Simulation summary

[r²SCAN+rVV10 on r²SCAN geometries] interstitial Co in amorphous Si3N4, q = 0 e, averaged over the simulation cells (remark: not checked against measurements; a learned potential made the glass; charge or spin leaves the guest in some cells; the guest binds to a flaw of the glass in some cells; an electronic state is unsure; a lower path may be missing): ΔE‡ for 10 Å migration from the lowest-energy site = 2.68 eV
[PBEsol on r²SCAN geometries] interstitial Na atom in low-density a-SiO2, q = 0 e, averaged over the simulation cells (remark: not checked against measurements; the glass is a bond-switching model; charge or spin leaves the guest in some cells): ΔE‡ for 10 Å migration from the lowest-energy site = 0.31 eV
[PBEsol on r²SCAN geometries] extra Sn atom in FSG dielectric (SiOF) (7% F), q = +1 e, averaged over the simulation cells (remark: not checked against measurements; the glass is a bond-switching model; a lower path may be missing): ΔE‡ for 10 Å migration from the lowest-energy site = 0.92 eV
[r²SCAN+rVV10 on r²SCAN geometries] an extra Ru atom in amorphous LaAlO3, charge +2, mean over cells (remark: not checked against measurements; a learned potential made the glass; a lower path may be missing): ΔE‡ for 10 Å migration from the lowest-energy site = 3.39 eV
[PBEsol on r²SCAN geometries] an extra Li atom in amorphous Si3N4, charge +1, mean over cells (remark: not checked against measurements; a learned potential made the glass; the guest binds to a flaw of the glass in some cells): ΔE‡ for 10 Å migration from the lowest-energy site = 2.14 eV
[PBEsol on r²SCAN geometries] interstitial Mo in amorphous TiO2, q = +3 e, averaged over the simulation cells (remark: not checked against measurements; a learned potential made the glass; a lower path may be missing; charge or spin leaves the guest in some cells; an electronic state is unsure): ΔE‡ for 10 Å migration from the lowest-energy site = 2.88 eV
[DD-PBE0 on r²SCAN geometries] an extra Ge atom in amorphous InGaZnO4, charge +4, mean over cells (remark: not checked against measurements; a learned potential made the glass; a saddle is unconfirmed; a lower path may be missing): ΔE‡ for 10 Å migration from the lowest-energy site = 5.36 eV
[HSE06 on r²SCAN geometries] one Na interstitial in carbon-doped oxide (SiCOH) with a methyl-to-Si ratio of 1/3, q = +1 e, averaged over the simulation cells (remark: not checked against measurements; the glass is a bond-switching model): ΔE‡ for 10 Å migration from the lowest-energy site = 0.60 eV
[DD-PBE0 on r²SCAN geometries] Ru dissolved interstitially in amorphous silicon nitride SiN:H with 20% H, q = 0 e, averaged over the simulation cells (remark: not checked against measurements; the glass is a bond-switching model; a lower path may be missing; an electronic state is unsure): ΔE‡ for 10 Å migration from the lowest-energy site = 3.10 eV
[r2SCAN] extra Tl atom in organosilicate glass (SiCOH) with CH2 as a quarter of its bridges, q = +1 e, averaged over the simulation cells (remark: not checked against measurements; the glass is a bond-switching model): ΔE‡ for 10 Å migration from the lowest-energy site = 0.98 eV
[DD-PBE0 on r²SCAN geometries] additional Ru atom in phosphosilicate glass (PSG) containing one P atom for every eight Si atoms, q = +1 e, averaged over the simulation cells (remark: not checked against measurements; the glass is a bond-switching model): ΔE‡ for 10 Å migration from the lowest-energy site = 1.08 eV
[PBEsol on r²SCAN geometries] interstitial Mo in amorphous Si2N2O, q = +1 e, averaged over the simulation cells (remark: not checked against measurements; a learned potential made the glass; the guest binds to a flaw of the glass in some cells; an electronic state is unsure): ΔE‡ for 10 Å migration from the lowest-energy site = 3.19 eV